Calculated properties

Compound	System	Functional	Result
atomic Ni adsorbed on Al/Ni-terminated NiAl(110) precovered with 4.3 Al(CH3) per nm²	periodic surface cell of 0.94 square nanometres	rev-vdW-DF2	net atoms-in-molecules (AIM) charge of the adsorbate -2.47 e; ΔΦ_ads 0.31 eV; highest harmonic wavenumber of the adsorbate 214 1/cm
MoCl5 adsorbed on bare Cu(100)	coverage 0.99 per nm², intact	r2SCAN+rVV10	net QTAIM charge of the adsorbate -1.25 e; change in work function on adsorption (ΔΦ) 1.15 eV; unsigned net spin moment of the adsorbate by Hirshfeld population analysis 2.67 Bohr magnetons
adsorbed AsH₃ on rutile SnO₂(110) after fluorination to 4.7 terminal plus 4.7 bridging F per nm²	molecular adsorbate, areal density 0.78 nm⁻²	r2SCAN+rVV10	net QTAIM charge of the adsorbate 0.21 e; shift in the local vacuum level above the surface upon adsorption -0.67 eV
CHOH adsorbed on Mo(110) precovered with 1.1 PhMe per nm²	1.75 nm² cell	rev-vdW-DF2	net atoms-in-molecules (AIM) charge of the adsorbate -0.83 e; ΔΦ_ads 0.00 eV; highest harmonic wavenumber of the adsorbate 3575 1/cm